Simulation summary

one N atom replacing one O atom in a-InGaZnO$_4$ cooled at a rate of 270 K ps⁻¹, O site with d(O–Ga) = 1.82 Å and d(O–In) = 2.14, 2.32 Å in the defect-free cell
functional: HISS
remark: a learned potential made the glass; not checked against measurements, and a related check on crystals missed; a single hole may be bound too weakly; one site in one model
(1+/0) level's depth below the conduction band minimum: 0.82 eV
(0/1−) level's depth below the conduction band minimum: 1.23 eV
(1+/0) level relative to the valence band maximum: 2.55 eV
(0/1−) level relative to the valence band maximum: 2.14 eV